First-principles data

## Ga$_{3}$PAs$_{2}$ (No. 15)
HSE06 results
remark: doubtful: it includes the strain energy of another functional's geometry
energy relative to the C2/m order with 56% unlike pairs: -1.448 meV/atom

## NaAlAsH (No. 186)
MACE-MPA-0 (machine-learned potential) results
elastic constant C44: 15.66 GPa
Poisson's ratio (Hill average): 0.266
longitudinal speed of sound in a polycrystal: 4.856 km/s
transverse speed of sound in a polycrystal: 2.740 km/s
elastic Debye temperature: 340.4 K

## Ca$_{2}$AlBiO$_{6}$ (No. 87)
MS2 results
remark: doubtful
hole mass (harmonic mean over directions): 1.721 m_e

## GeSiO3 (Pm-3m), on the lattice of GeTiO3
TM results
onset of strong absorption (10 per μm): 3.052 eV
reflectance at 589 nm: 24.76 %
refractive index at 589 nm: 2.981
extinction coefficient at 589 nm: 0.003
refractive index at 193 nm: 1.165
extinction coefficient at 193 nm: 2.286